Task: estimate the transition-state theory on HSE06-D3(BJ)//r²SCAN+rVV10 result for the reaction O-H* + MoCl5 → O-MoCl4* + HCl at a full inhibitor layer of 3-hexyne (bound by hexyne + H* → C6H11*; 2.7 per nm²) on amorphous TiO₂ with 4.1 OH/nm² (1.46 nm² slab cell, gas phase at 10 Pa) (remark: not checked against measurements; from a constrained structure, not a true saddle; one patch of a glass that a learned potential made; with estimated vibrations).
Answer: Arrhenius activation energy of the reaction from the adsorbed state (400 °C) 0.77 eV, log10 of the rate constant of the reaction from the adsorbed state in s⁻¹ (400 °C) 7.4 and log10 of the reaction probability per collision (400 °C) -2.0

Task: estimate the transition-state theory on rev-vdW-DF2//r²SCAN+rVV10 result for the reaction TiCl4 → TiCl3* + Cl* at a full inhibitor layer of aniline (bound by aniline → C6H6N* + ½ H2; 1.9 per nm²) on Ru (0001), bare (1.57 nm² slab cell, gas phase at 10 Pa) (remark: not checked against measurements; with estimated vibrations).
Answer: Arrhenius activation energy of the reaction from the adsorbed state (250 °C) 0.09 eV, log10 of the rate constant of the reaction from the adsorbed state in s⁻¹ (250 °C) 12.2, log10 of the reverse rate constant in s⁻¹ (250 °C) 10.8 and log10 of the forward rate per site in s⁻¹, ignoring the reverse reaction (250 °C) 4.2

Q: What does transition-state theory on rev-vdW-DF2//r²SCAN+rVV10 give for the reaction [C5H7O2]* + HfI4 → I* + [C5H7O2]HfI3 at a full inhibitor layer of acetylacetone (enol) (bound by Hacac + NH2* → C5H7O2* + NH3; 3.4 per nm²), less one molecule per cell, on amorphous Si₃N₄, surface groups: 4.3 NH₂/nm² + 4.3 NH/nm² (1.16 nm² slab cell, gas phase at 10 Pa) (remark: not checked against measurements; its edge-sharing tetrahedra may be unusually reactive; one patch of a glass that a learned potential made; the slab has a lower form; with estimated vibrations)?
A: The Arrhenius activation energy of the reaction from the adsorbed state (250 °C) is 2.12 eV, the log10 of the rate constant of the reaction from the adsorbed state in s⁻¹ (250 °C) is -7.3, the log10 of the reverse rate constant in s⁻¹ (250 °C) is -5.0, the Arrhenius activation energy of desorption of the gaseous product (250 °C) is 0.70 eV, the log10 of the rate constant of desorption of the gaseous product in s⁻¹ (250 °C) is 12.9 and the log10 of the reaction probability per collision (250 °C) is -12.1.

Task: estimate the transition-state theory on r²SCAN+rVV10 result for the reaction O-H* + Ru(EtCp)2 → O-Ru(EtCp)* + EtCpH (Ru(EtCp)2 = bis(ethylcyclopentadienyl)ruthenium) at a full inhibitor layer of 3-hexyne (bound by hexyne + H* → C6H11*; 3.0 per nm²), less one molecule per cell, on hydroxylated m-ZrO₂(-111) surface (4.5 bridging OH/nm²) (1.33 nm² slab cell, gas phase at 10 Pa) (remark: not checked against measurements; the reference layer relaxed to a lower form; with estimated vibrations).
Answer: Arrhenius activation energy of the reaction from the adsorbed state (250 °C) 2.00 eV, log10 of the prefactor of the reaction from the adsorbed state in s⁻¹ (250 °C) 12.5, log10 of the rate constant of the reaction from the adsorbed state in s⁻¹ (250 °C) -6.8, log10 of the reverse rate constant in s⁻¹ (250 °C) 12.1, Arrhenius activation energy of desorption of the gaseous product (250 °C) 1.13 eV and log10 of the prefactor of desorption of the gaseous product in s⁻¹ (250 °C) 20.0

Task: estimate the transition-state theory on ωB97M-V//r²SCAN+rVV10 result for the reaction OH* + HCOOH → O2CH* + H2O on amorphous Al₂O₃ with 7.2 OH/nm² (1.11 nm² slab cell, gas phase at 10 Pa) (remark: r2SCAN+rVV10 missed its lab check on sticking probabilities; includes a surface proton's move; one patch of a glass that a learned potential made; the slab has a lower form; with estimated vibrations).
Answer: Arrhenius activation energy of the reaction from the adsorbed state (250 °C) 0.16 eV and log10 of the rate constant of the reaction from the adsorbed state in s⁻¹ (250 °C) 11.6

Q: What does transition-state theory on r²SCAN+rVV10 give for the reaction CH3O3S* + H2O → MeSO3H + OH* at a full inhibitor layer of methanesulfonic acid (bound by MeSO3H → CH3SO3* + ½ H2; 5.4 per nm²) on Cu (111), bare (1.48 nm² slab cell, gas phase at 10 Pa) (remark: this method missed its lab check on layers' densities and losses; includes a rearrangement of the surface; other bonds change too)?
A: The Arrhenius activation energy of the reaction from the adsorbed state (250 °C) is 0.73 eV, the log10 of the prefactor of the reaction from the adsorbed state in s⁻¹ (250 °C) is 13.1 and the log10 of the rate constant of the reaction from the adsorbed state in s⁻¹ (250 °C) is 6.2.

Q: What does transition-state theory on rev-vdW-DF2//r²SCAN+rVV10 give for the reaction O-H* + EtI → O-C2H5* + HI (EtI = iodoethane) on methylated amorphous SiO₂ with 2.8 Si-CH₃/nm² and 1.4 OH/nm² (model of SiOCH) (1.45 nm² slab cell, gas phase at 10 Pa) (remark: this method missed its lab check on sticking probabilities; one patch of a glass that a learned potential made; the slab may have a lower form)?
A: The Arrhenius activation energy of the reaction from the adsorbed state (250 °C) is 1.93 eV, the log10 of the rate constant of the reaction from the adsorbed state in s⁻¹ (250 °C) is -5.6, the log10 of the reverse rate constant in s⁻¹ (250 °C) is -1.5 and the log10 of the reaction probability per collision (250 °C) is -18.1.

Task: estimate the transition-state theory on rev-vdW-DF2//r²SCAN+rVV10 result for the reaction MoO2Cl2 → MoO2Cl* + Cl* at a full inhibitor layer of pyrrole (bound by pyrrole → C4H4N* + ½ H2; 4.6 per nm²), less one molecule per cell, on Mo (110), bare (1.54 nm² slab cell, gas phase at 10 Pa) (remark: not checked against measurements; from a constrained structure, not a true saddle; the inhibitors move aside, over an unknown barrier; with estimated vibrations).
Answer: Arrhenius activation energy of the reaction from the adsorbed state (400 °C) 2.12 eV, log10 of the rate constant of the reaction from the adsorbed state in s⁻¹ (400 °C) -2.7, log10 of the reverse rate constant in s⁻¹ (400 °C) 12.0 and log10 of the forward rate per site in s⁻¹, ignoring the reverse reaction (400 °C) -2.7

Task: estimate the transition-state theory on rev-vdW-DF2//r²SCAN+rVV10 result for the reaction Hf(NMe2)4 → C8H23HfN4* + H* (by C-H scission; Hf(NMe2)4 = tetrakis(dimethylamido)hafnium) at a full inhibitor layer of trimethoxy(propyl)silane (bound by Si(nPr)(OMe)3 → SiC6H15O3* + ½ H2; 1.8 per nm²), less one molecule per cell, on Pt (111), bare (1.67 nm² slab cell, gas phase at 10 Pa) (remark: not checked against measurements; with estimated vibrations).
Answer: Arrhenius activation energy of the reaction from the adsorbed state (250 °C) 0.83 eV, log10 of the rate constant of the reaction from the adsorbed state in s⁻¹ (250 °C) 5.1, log10 of the reverse rate constant in s⁻¹ (250 °C) 4.5 and log10 of the reaction probability per collision (250 °C) 0.0

Q: What does transition-state theory on ωB97M-V//r²SCAN+rVV10 give for the reaction F* + SiMe3(NMe2) → NMe2* + SiMe3F (SiMe3(NMe2) = (dimethylamino)trimethylsilane) on amorphous HfO2 with 6.7 F per nm² (1.19 nm² cell, gas at 10 Pa) (remark: r2SCAN+rVV10 missed its lab check on sticking probabilities; one patch of a glass that a learned potential made; the slab has a lower form)?
A: The Arrhenius activation energy of the reaction from the adsorbed state (250 °C) is 1.66 eV, the log10 of the rate constant of the reaction from the adsorbed state in s⁻¹ (250 °C) is -3.1, the log10 of the reverse rate constant in s⁻¹ (250 °C) is 6.1 and the log10 of the reaction probability per collision (250 °C) is -7.8.

Q: What does transition-state theory on r²SCAN+rVV10 give for the reaction [C6H13S]* + HfCl4 → Cl* + [C6H13S]HfCl3 at a full inhibitor layer of hexanethiol (bound by HexSH → C6H13S* + ½ H2; 6.1 per nm²) on W (110), bare (1.48 nm² slab cell, gas phase at 10 Pa) (remark: not checked against measurements; a higher saddle may lie on the way; an unconfirmed saddle; with estimated vibrations)?
A: The Arrhenius activation energy of the reaction from the adsorbed state (250 °C) is 2.23 eV, the log10 of the prefactor of the reaction from the adsorbed state in s⁻¹ (250 °C) is 11.8, the log10 of the rate constant of the reaction from the adsorbed state in s⁻¹ (250 °C) is -9.7 and the log10 of the reaction probability per collision (250 °C) is -24.6.

Q: What does transition-state theory on rev-vdW-DF2//r²SCAN+rVV10 give for the reaction MoCl5 → MoCl4* + Cl* at a full inhibitor layer of butyltrihydroxysilane (bound by Si(nBu)(OH)3 → SiC4H11O3* + ½ H2; 5.6 per nm²), less one molecule per cell, on bare TiN(100) surface (1.78 nm² slab cell, gas phase at 10 Pa) (remark: not checked against measurements; an unconfirmed saddle; the adsorbed precursor is ionized, so this holds only at about one per cell; with estimated vibrations)?
A: The Arrhenius activation energy of the reaction from the adsorbed state (400 °C) is 0.63 eV, the log10 of the rate constant of the reaction from the adsorbed state in s⁻¹ (400 °C) is 6.0 and the log10 of the forward rate per site in s⁻¹, ignoring the reverse reaction (400 °C) is 1.2.

Q: What does transition-state theory on r²SCAN+rVV10 give for the reaction O-H* + Ru(tmm)(CO)3 → O-Ru(CO)3(tmm·H)* (Ru(tmm)(CO)3 = tricarbonyl(trimethylenemethane)ruthenium) on Cu₂O(100) surface bearing 5.6 bridging OH groups per nm², representing the native oxide of copper (1.43 nm² slab cell, gas phase at 10 Pa) (remark: this method missed its lab check on sticking probabilities; with estimated vibrations)?
A: The Arrhenius activation energy of the reaction from the adsorbed state (250 °C) is 0.86 eV, the log10 of the prefactor of the reaction from the adsorbed state in s⁻¹ (250 °C) is 12.3, the log10 of the rate constant of the reaction from the adsorbed state in s⁻¹ (250 °C) is 4.0, the log10 of the reverse rate constant in s⁻¹ (250 °C) is 5.5 and the log10 of the forward rate per site in s⁻¹, ignoring the reverse reaction (250 °C) is -3.0.

Q: What does transition-state theory on rev-vdW-DF2//r²SCAN+rVV10 give for the reaction [C6H6N]* + MoCl5 → Cl* + [C6H6N]MoCl4* at a full inhibitor layer of aniline (bound by aniline + OH* → C6H6N* + H2O; 3.9 per nm²) on amorphous Ta₂O₅ with 4.7 OH/nm² (1.27 nm² slab cell, gas phase at 10 Pa) (remark: not checked against measurements; from a constrained structure, not a true saddle; its electronic state is in doubt; one patch of a glass that a learned potential made; the adsorbed precursor is ionized, so this holds only at about one per cell; the slab has a lower form; the top may be a constrained point on the way into the layer; with estimated vibrations)?
A: The Arrhenius activation energy of the reaction from the adsorbed state (400 °C) is 0.77 eV, the log10 of the rate constant of the reaction from the adsorbed state in s⁻¹ (400 °C) is 6.9 and the log10 of the forward rate per site in s⁻¹, ignoring the reverse reaction (400 °C) is -1.3.

Task: estimate the transition-state theory on r²SCAN+rVV10 result for the reaction O-H* + Ru(EtCp)(NC4H4) → O-Ru(EtCp)* + pyrrole (Ru(EtCp)(NC4H4) = (ethylcyclopentadienyl)(pyrrolyl)ruthenium) on amorphous WO3 with 4.1 OH per nm² (a model of tungsten's native oxide) (1.46 nm² cell, gas at 10 Pa) (remark: this method missed its lab check on sticking probabilities; one patch of a glass that a learned potential made).
Answer: Arrhenius activation energy of the reaction from the adsorbed state (250 °C) 0.57 eV, log10 of the prefactor of the reaction from the adsorbed state in s⁻¹ (250 °C) 13.2, log10 of the rate constant of the reaction from the adsorbed state in s⁻¹ (250 °C) 7.7, log10 of the reverse rate constant in s⁻¹ (250 °C) 11.2 and log10 of the reaction probability per collision (250 °C) 0.0

Task: estimate the transition-state theory on rev-vdW-DF2//r²SCAN+rVV10 result for the reaction O-H* + SiMe3(NMe2) → O-SiMe3* + HNMe2 (SiMe3(NMe2) = (dimethylamino)trimethylsilane) on amorphous Si2N2O with 1.7 NH2, 3.4 OH and 3.4 NH per nm² (1.18 nm² cell, gas at 10 Pa) (remark: this method missed its lab check on sticking probabilities; its edge-sharing tetrahedra may be unusually reactive; one patch of a glass that a learned potential made; the slab has a lower form).
Answer: Arrhenius activation energy of the reaction from the adsorbed state (250 °C) 0.51 eV, log10 of the rate constant of the reaction from the adsorbed state in s⁻¹ (250 °C) 6.5, log10 of the reverse rate constant in s⁻¹ (250 °C) 0.7 and log10 of the reaction probability per collision (250 °C) -5.6